Computed values

crystal	symmetry	system	theory	remark	result
rhombohedral MgSe5Te2Zn6	R3m	substitutional antimony on the zinc site (site 2 of 6), 1 of 18 replaced	DFT (PBEsol)	doubtful: the moment doesn't fit the electron count, so bands are partly filled on this k-mesh	calculated largest spacing between adjacent energy levels near the Fermi level 0.807 eV; calculated highest occupied to lowest unoccupied eigenvalue gap 0.000 eV
monoclinic AlGa2N5Sc2	C2/m	substitutional carbon on the nitrogen site (next to 4 Ga and 2 Sc), 1 of 15 replaced	DFT (PBEsol)	-	calculated largest spacing between adjacent energy levels near the Fermi level 1.269 eV; calculated highest occupied to lowest unoccupied eigenvalue gap 0.000 eV
RbK2IrH6	Fm-3m	-	hybrid DFT (HSE06)	-	calculated largest spacing between adjacent energy levels near the Fermi level 4.733 eV; calculated highest occupied to lowest unoccupied eigenvalue gap 4.733 eV
pseudo-hollandite Cr5S8Tl	-	neutral vacant chromium site (site 2 of 3), supercell size: 28 atoms	hybrid DFT (HSE06)	not the ground state; doubtful	calculated largest spacing between adjacent energy levels near the Fermi level 0.788 eV; calculated highest occupied to lowest unoccupied eigenvalue gap 0.115 eV
trigonal Al4Ga4SSe7	P3m1	neutral vacant selenium site (site 7 of 7), supercell size: 48 atoms	r²SCAN0	-	calculated largest spacing between adjacent energy levels near the Fermi level 2.041 eV; calculated highest occupied to lowest unoccupied eigenvalue gap 2.041 eV
monoclinic Cl2O2Pb2Sr	C2/m	neutral lithium at an interstitial site, supercell size: 28 atoms	hybrid DFT (HSE06)	-	calculated largest spacing between adjacent energy levels near the Fermi level 3.123 eV; calculated highest occupied to lowest unoccupied eigenvalue gap 0.000 eV
rhombohedral AuBa2N	R-3m	substitutional phosphorus on the nitrogen site, 1 of 13 replaced	HSE06+SOC	-	calculated largest spacing between adjacent energy levels near the Fermi level 1.266 eV; calculated highest occupied to lowest unoccupied eigenvalue gap 1.266 eV
monoclinic Al3N2P	Cm	substitutional silicon on the aluminum site (site 5 of 6), 1 of 36 replaced	hybrid DFT (HSE06)	doubtful: the cell isn't fully relaxed	calculated largest spacing between adjacent energy levels near the Fermi level 0.714 eV; calculated highest occupied to lowest unoccupied eigenvalue gap 0.000 eV
orthorhombic dicadmium stannate	-	-	DFT (PBEsol)	-	calculated largest spacing between adjacent energy levels near the Fermi level 0.481 eV; calculated highest occupied to lowest unoccupied eigenvalue gap 0.481 eV
rhombohedral Ga3InS4	R3m	neutral vacant indium site, supercell size: 32 atoms	TASK	doubtful: the moment doesn't fit the electron count, so bands are partly filled on this k-mesh	calculated largest spacing between adjacent energy levels near the Fermi level 0.830 eV; calculated highest occupied to lowest unoccupied eigenvalue gap 0.000 eV
triclinic Cr2H4K2MgO10	P-1	-	LDA+U	-	calculated largest spacing between adjacent energy levels near the Fermi level 3.107 eV; calculated highest occupied to lowest unoccupied eigenvalue gap 3.107 eV
rhombohedral Be2CdSe5Zn2	R3m	neutral beryllium interstitial, supercell size: 40 atoms	r²SCAN0+SOC	doubtful	calculated largest spacing between adjacent energy levels near the Fermi level 1.832 eV